At the rev-vdW-DF2//r2SCAN+rVV10 level, Sr(C5Me5)2 adsorbed on α-cristobalite SiO2(101) with 4.9 single silanols per nm² (coverage 0.61 per nm², intact) (remark: the same calculation in r2SCAN+rVV10 missed its lab check; at best metastable, as a reacted form is lower in r2SCAN+rVV10) shows a ΔE_ads (negative means binding) of -1.12 eV.